With r2SCAN+D3(BJ)-ATM, we obtain for the v<sub>Fr</sub><sup>0</sup> defect in YFrO<sub>2</sub> (space group P6<sub>3</sub>/mmc) (32-atom cell, μ<sub>i</sub> = μ<sub>i</sub>(pure element)) a formation energy of 2.5 eV. Calculations on the v<sub>Al</sub><sup>0</sup> defect in AlPdIrZr (space group F-43m) (32-atom cell, μ<sub>i</sub> = μ<sub>i</sub>(pure element)) with r2SCAN yield a formation energy of 2.5 eV. Calculations on a neutral Co vacancy in TaCo2Cu (space group P4/mmm) (32-atom cell, from the pure elements) with PBEsol yield a formation energy of 2.2 eV. With PBEsol, we obtain for a neutral Rh vacancy (4-fold site) in CaRh6As4 (space group P-6m2) (33-atom cell, from the pure elements) a formation energy of 1.0 eV. Calculations on the v<sub>Pt</sub><sup>0</sup> defect (site 4 of 4) in NiPt<sub>9</sub>Mg<sub>2</sub> (space group P4/mmm) (48-atom cell, μ<sub>i</sub> = μ<sub>i</sub>(pure element)) with r2SCAN (remark: doubtful) yield a formation energy of 1.3 eV. Calculations on the Ca<sub>Sn</sub><sup>0</sup> defect in SnCa<sub>3</sub> (space group P6<sub>3</sub>/mmc) (24-site supercell, μ_Sn at the Sn-rich limit) with HSE06 (remark: doubtful: it includes the strain energy of another functional's geometry) yield a formation energy of 4.8 eV. With BEEF-vdW, we obtain for the Ge<sub>Co</sub><sup>0</sup> defect in Co<sub>2</sub>La<sub>5</sub>Ge (space group Fmmm) (32-atom cell, μ<sub>i</sub> = μ<sub>i</sub>(pure element)) (remark: doubtful: it includes the strain energy of another functional's geometry) a formation energy of -1.1 eV. Calculations on a neutral Au vacancy (site 1 of 4) in Pd3Au8 (space group C2/m) (33-atom cell, Au-rich) with PBEsol yield a formation energy of 1.1 eV. With SevenNet-0+D3(BJ) (machine-learned potential), we obtain for a neutral H interstitial in Hf2TiSnS8 (space group P3m1) (36-atom cell, from the pure elements) a formation energy of 0.0 eV. Calculations on the v<sub>Fe</sub><sup>0</sup> defect (6-fold site) in Fe<sub>9</sub>Ti<sub>2</sub>Y (space group R-3m) (36-atom cell, μ<sub>i</sub> = μ<sub>i</sub>(pure element)) with PBEsol (remark: doubtful: it relaxed to a cell whose proportions differ from the given one's by over 8%) yield a formation energy of 2.4 eV. With HSE06, we obtain for the v<sub>Nb</sub><sup>0</sup> defect (next to 9 Co, 3 Cu, 3 Nb and 1 Ti) in CuCo<sub>7</sub>Nb<sub>3</sub>Ti (space group Cm) (36-atom cell, μ<sub>i</sub> = μ<sub>i</sub>(pure element)) (remark: doubtful: it includes the strain energy of another functional's geometry) a formation energy of 2.6 eV. With PET-MAD-S 1.6 (machine-learned potential), we obtain for a neutral S vacancy in FrAg3S2 (space group P-3m1) (36-atom cell, from the pure elements) (remark: doubtful: it relaxed to a cell whose proportions differ from the given one's by over 8%) a formation energy of 2.4 eV. Calculations on the v<sub>Mg</sub><sup>0</sup> defect in MgCu4Sn-type Ni<sub>4</sub>YMg (24-atom cell, μ<sub>i</sub> = μ<sub>i</sub>(pure element)) with PBEsol yield a formation energy of 1.6 eV. With r2SCAN, we obtain for the Cu<sub>i</sub><sup>0</sup> defect in B<sub>6</sub>P<sub>5</sub>Sb (space group Cm) (48-atom cell, μ<sub>i</sub> = μ<sub>i</sub>(pure element)) a formation energy of 4.2 eV. Calculations on the v<sub>Ni</sub><sup>0</sup> defect (next to 2 Ir, 2 Ni and 6 Si) in Ni<sub>5</sub>Ir<sub>3</sub>Si<sub>8</sub> (space group Cm) (32-atom cell, μ<sub>i</sub> = μ<sub>i</sub>(pure element)) with r2SCAN yield a formation energy of 2.3 eV. With PBEsol, we obtain for the v<sub>Ir</sub><sup>0</sup> defect in AlCoIrHf (space group F-43m) (32-atom cell, μ<sub>i</sub> = μ<sub>i</sub>(pure element)) a formation energy of 1.8 eV. With HSE06, we obtain for a neutral Ag-on-Zn antisite in LaAg3Zn2 (space group P6/mmm) (36-atom cell, from the pure elements) (remark: doubtful: it includes the strain energy of another functional's geometry) a formation energy of 0.4 eV. Calculations on a neutral I vacancy (site 3 of 3) in ZrI2Cl (space group Amm2) (32-atom cell, from the pure elements) with HSE06+D3(BJ) (remark: doubtful: it includes the strain energy of another functional's geometry) yield a formation energy of 4.0 eV. Calculations on the Ge<sub>Ir</sub><sup>0</sup> defect in Ir<sub>3</sub>Sc<sub>3</sub>BGe<sub>2</sub> (space group P31m) (27-atom cell, μ<sub>i</sub> = μ<sub>i</sub>(pure element)) with MACE-MPA-0 (machine-learned potential) yield a formation energy of 1.5 eV. With LDA, we obtain for the Sb<sub>Al</sub><sup>0</sup> defect in AlGa<sub>3</sub>PSb<sub>3</sub> (space group Pmm2) (32-atom cell, μ<sub>i</sub> = μ<sub>i</sub>(pure element)) (remark: doubtful: it includes the strain energy of another functional's geometry) a formation energy of 1.6 eV. With r2SCAN, we obtain for a neutral Lu vacancy (site 1 of 2) in Lu2Te3 (space group Fddd) (40-atom cell, Te-rich) (remark: doubtful) a formation energy of 2.3 eV. With PBEsol, we obtain for the v<sub>Ca</sub><sup>0</sup> defect in CuMg<sub>2</sub>Ca<sub>2</sub>P<sub>3</sub> (space group P6<sub>3</sub>/mmc) (48-atom cell, μ<sub>i</sub> = μ<sub>i</sub>(pure element)) a formation energy of 4.5 eV. With r2SCAN, we obtain for a neutral As vacancy in Fr2GeAs2 (space group C2/c) (30-atom cell, from the pure elements) a formation energy of 1.7 eV. With r2SCAN, we obtain for the v<sub>Cl</sub><sup>0</sup> defect in MoFr<sub>2</sub>Cl<sub>6</sub> (space group Fm-3m) (36-atom cell, μ<sub>i</sub> = μ<sub>i</sub>(pure element)) (remark: doubtful: the cells may differ in a second way, such as a distortion that only some of them made, so their differences needn't come from the stated change) a formation energy of 1.6 eV. With r2SCAN, we obtain for the v<sub>Sn</sub><sup>0</sup> defect in BiSnAg (space group R-3m) (24-atom cell, μ<sub>i</sub> = μ<sub>i</sub>(pure element)) a formation energy of 1.3 eV. Calculations on the Te<sub>Y</sub><sup>0</sup> defect in YTe<sub>2</sub> (space group P4/nmm) (24-site supercell, μ_Y at the Y-rich limit) with r2SCAN+rVV10 (remark: doubtful: the cell's symmetry or starting geometry may have kept it from a lower structure) yield a formation energy of 7.4 eV. Calculations on the Pd<sub>W</sub><sup>0</sup> defect in Pd<sub>2</sub>W (space group I4/mmm) (27-site supercell, μ_Pd at the Pd-rich limit) with PET-OMat-S (machine-learned potential) yield a formation energy of -0.4 eV. Calculations on a neutral V-on-Ti antisite in TiV2Sb (space group P42/mmc) (32-atom cell, from the pure elements) with PET-OMAD-S (machine-learned potential) yield a formation energy of 0.2 eV. With PBEsol, we obtain for the Pt<sub>Ti</sub><sup>0</sup> defect (13-fold site) in PtTi<sub>6</sub>Ge<sub>2</sub> (space group P-62m) (27-atom cell, μ<sub>i</sub> = μ<sub>i</sub>(pure element)) a formation energy of 0.3 eV. With LDA, we obtain for the Al<sub>Ga</sub><sup>0</sup> defect in Al<sub>2</sub>GaCr (space group I4/mmm) (32-atom cell, μ<sub>i</sub> = μ<sub>i</sub>(pure element)) (remark: doubtful: it includes the strain energy of another functional's geometry) a formation energy of -0.1 eV. With rev-vdW-DF2, we obtain for the v<sub>Se</sub><sup>0</sup> defect in Zn<sub>3</sub>HgS<sub>3</sub>Se (space group R3m) (32-atom cell, μ<sub>i</sub> = μ<sub>i</sub>(pure element)) (remark: doubtful: it includes the strain energy of another functional's geometry) a formation energy of 1.7 eV. With r2SCAN, we obtain for the v<sub>Ti</sub><sup>0</sup> defect in TiIn<sub>2</sub>CaO<sub>6</sub> (space group R3) (40-atom cell, μ<sub>i</sub> = μ<sub>i</sub>(pure element)) a formation energy of 16.3 eV.